[HSE06] monoclinic hafnium(IV) oxide, Nb-for-Hf substitution complexed with a S-for-O substitution, charge 0, spin 1/2, on the O site with 3 Hf at a mean 2.08 Å, about C1 symmetry, nucleus: S with 1 Nb at 2.31 Å and 2 Hf at 2.38 to 2.53 Å, part of the defect, 2.31 Å from the atom with the most spin: integrated spin magnetization in the atom's Voronoi volume = 0.026 electrons, net s-electron spin within the atom's projector augmented-wave sphere = -0.001 electrons, p-orbital spin population in the atom's PAW sphere = -0.005 electrons, d-projected spin magnetization within the atom's PAW sphere = 0.008 electrons
[DD-PBE0 on HSE06 geometries] 4H-SiC (P63mc), Be on Si's site next to N on C's site, 4H polytype, charge 0, spin 1/2, on the hexagonal site of C and the hexagonal site of Si, about Cs symmetry, nucleus: Si with 4 C at 1.86 to 1.91 Å, 1.86 Å from the atom with the most spin, mean of 2 alike: integrated spin magnetization in the atom's Voronoi volume = 0.008 electrons
[PBEsol on HSE06 geometries] elemental silicon (Si), substitutional Au complexed with substitutional Ge, charge +1, spin 1, about Cs symmetry, nucleus: Si with 3 Si at 2.34 to 2.36 Å and 1 Au at 2.43 Å, 2.43 Å from the atom with the most spin (remark: the ground state is unsure): integrated spin magnetization in the atom's Voronoi volume = 0.218 electrons
[PBEsol on HSE06 geometries] zircon-type hafnium(IV) silicate, La-for-Hf substitution complexed with a P-for-Si substitution, charge -1, spin 1/2, about C1 symmetry, nucleus: P with 4 O at 1.58 to 1.68 Å, part of the defect and with the most spin (remark: this charge is never the stable one): integrated spin magnetization in the atom's Voronoi volume = 0.448 electrons
[r2SCAN on HSE06 geometries] zinc-blende Si0.5Ge0.5 (F-43m, No. 216), Se-for-Si substitution, an ordered alloy, charge +1, spin 1/2, about Td symmetry, nucleus: Ge with 4 Si at 2.40 Å, 3.78 Å from the atom with the most spin, mean of 12 alike: integrated spin magnetization in the atom's Voronoi volume = 0.009 electrons
[r2SCAN on HSE06 geometries] monoclinic zirconium(IV) oxide, Cl-for-O substitution complexed with a Hf-for-Zr substitution, charge 0, spin 1/2, on the O site with 3 Zr at a mean 2.09 Å, about C1 symmetry, nucleus: Zr with 6 O at 2.10 to 2.27 Å and 1 Cl at 2.44 Å, with the most spin: integrated spin magnetization in the atom's Voronoi volume = 0.345 electrons
[DD-PBE0 on HSE06 geometries] gallium monophosphide (GaP), Si-for-Ga substitution complexed with a Ga vacancy, charge 0, spin 1, about Cs symmetry, nucleus: P with 4 Ga at 2.36 to 2.38 Å, 3.85 Å from the atom with the most spin, mean of 2 alike: integrated spin magnetization in the atom's Voronoi volume = 0.045 electrons